Na₅AuAs₂ in #194
functional: r²SCAN+rVV10
crystallographic density Dx: 3.95 g/cm^3
energy above the convex hull of competing phases: 9 meV per atom
cohesion energy: 2.50 eV per atom

Nb₂BS MAX phase
functional: r2SCAN meta-GGA
shear modulus of elasticity: 126 GPa
Young's modulus (Y): 309 GPa